{"compound": "WMoSSe3", "space_group": "Pmc2_1", "system": "free-standing 2D crystal, N = 2 layers", "method": "r2SCAN+D3(BJ)", "remark": "doubtful", "electron affinity [eV]": 4.3}
{"compound": "NbPo2H", "space_group": "R3m", "system": "sheet, 2 layers", "method": "r2SCAN+D3(BJ)", "electron affinity [eV]": 3.5}
{"compound": "Sb6STe8", "space_group": "Cm", "system": "free-standing 2D crystal, N = 2 layers", "method": "LDA", "remark": "doubtful", "electron affinity [eV]": 4.9}
{"compound": "Mg2HgZn2Se5", "space_group": "R3m", "system": "(11-20) face, 8.3 Å thick film", "method": "PBEsol", "electron affinity [eV]": 4.1}
{"compound": "SrTiN2", "system": "film with its surfaces parallel to the (100) planes, roughly 10 Å in thickness, outermost Ti sites occupied by Zr", "method": "PBEsol", "electron affinity [eV]": 1.8}
{"compound": "La2ZnPtO6", "space_group": "P21/c", "system": "(010) surface, 11.4 Å film", "method": "r2SCAN+D3(BJ)", "electron affinity [eV]": 4.6}
{"compound": "AgAlSe2", "space_group": "R-3m", "system": "(10-10) surface, 6.4 Å film", "method": "WC", "electron affinity [eV]": 4.6}
{"compound": "tin(IV) sulfide", "space_group": "R-3m", "system": "free-standing 2D crystal, 1-layer", "method": "TASK", "electron affinity [eV]": 4.8, "measured": "SnS2 (P-3m1): electron affinity = 4.16 eV (single crystal, 300 K, slight surface contamination, possible band bending, XPS and IPES)"}
{"compound": "WTiO4", "space_group": "I4_1md", "system": "(110) face, 7.1 Å thick film", "method": "HSE06", "remark": "doubtful", "electron affinity [eV]": 4.4}
{"compound": "Po3Bi2", "space_group": "R-3m", "system": "free-standing 2D crystal, N = 2 layers", "method": "TASK", "electron affinity [eV]": 4.0}
{"compound": "ThCr2Si2-type RbCo2Se2", "system": "(101) face, 11.0 Å thick film", "method": "HSE03", "remark": "doubtful", "electron affinity [eV]": 4.0}
{"compound": "Ga2Al3As3Sb2", "space_group": "I-4m2", "system": "(100) face, 8.3 Å thick film", "method": "GAM", "electron affinity [eV]": 3.8}
{"compound": "Li3Ba2NbN4", "space_group": "C2/c", "system": "(001) face, 14.3 Å thick film", "method": "r2SCAN+SOC", "electron affinity [eV]": 1.1}
{"compound": "YbBr2", "space_group": "Pnnm", "system": "(010) surface, 16.9 Å film", "method": "r2SCAN", "remark": "4f levels left out", "electron affinity [eV]": 2.6}
{"compound": "MgCdZn3Te5", "system": "film with its surfaces parallel to the (010) planes, roughly 9 angstroms thick, using the ordered phase's crystallographic axes, outermost tellurium atoms replaced by oxygen", "method": "HSE06", "electron affinity [eV]": 3.7}
{"compound": "thallium hexafluoroarsenate", "space_group": "R-3", "system": "(11-20) face, 7.6 Å thick film", "method": "r2SCAN", "electron affinity [eV]": 3.6}
{"compound": "wolframite-type indium niobate", "system": "(001) face, 10.3 Å thick film", "method": "PBEsol", "electron affinity [eV]": 4.1}
{"compound": "Cs2RuO2Cl4", "space_group": "I4/mmm", "system": "(100) surface, 14.5 Å film", "method": "r2SCAN", "electron affinity [eV]": 5.2}
{"compound": "Fr2PdH6", "space_group": "Fm-3m", "system": "(110) face, 6.4 Å thick film", "method": "r2SCAN", "electron affinity [eV]": 1.1}
{"compound": "Na2LiRhH6", "space_group": "Fm-3m", "system": "(110) surface, 5.1 Å film", "method": "HSE06", "electron affinity [eV]": 1.7}
{"compound": "LaTiO3", "space_group": "C2/m", "system": "(001) surface, 5.8 Å film", "method": "r2SCAN", "electron affinity [eV]": 2.4}
{"compound": "Sb4SeTe5", "system": "v(Te) (q = 0) (site 2 of 3) in a sheet, 20-atom host supercell", "method": "HSE06@PBE", "remark": "doubtful", "electron affinity [eV]": 4.2}
{"compound": "TaOsSb", "space_group": "F-43m", "system": "(110) surface, 10.9 Å film", "method": "HSEsol", "electron affinity [eV]": 4.2}
{"compound": "Zr2S3Se", "space_group": "Pmn21", "system": "sheet, 2 layers", "method": "HSE06+D3", "remark": "doubtful", "electron affinity [eV]": 5.2}
{"compound": "Ge", "space_group": "P42/mnm", "system": "(100) surface, 11.2 Å film, hydrogen-capped", "method": "LDA", "electron affinity [eV]": 3.5}
{"compound": "Ga2AlAs3", "space_group": "P31m", "system": "(10-10) face, 6.0 Å thick film", "method": "LDA", "electron affinity [eV]": 4.7}
{"compound": "SbAsO3", "system": "free-standing 2D crystal", "method": "r2SCAN+D3(BJ)-ATM", "electron affinity [eV]": 1.7}
{"compound": "Mg2CdS2Se", "space_group": "Cmc21", "system": "(100) surface, 18.5 Å film", "method": "LDA", "electron affinity [eV]": 4.0}
{"compound": "caesium metavanadate", "space_group": "Pbcm", "system": "(010) face, 6.1 Å thick film", "method": "HSE06", "electron affinity [eV]": 2.3}
{"compound": "ZrPtSe4", "space_group": "C2/m", "system": "sheet, 1 layer", "method": "rev-vdW-DF2", "electron affinity [eV]": 4.8}
{"compound": "Hf3Zr2S9Te", "space_group": "Cm", "system": "free-standing 2D crystal, 1-layer", "method": "rev-vdW-DF2", "remark": "doubtful", "electron affinity [eV]": 5.3}
{"compound": "barium sulfate", "space_group": "Pnma", "system": "(001) face, 10.7 Å thick film", "method": "HSE12", "electron affinity [eV]": 0.9}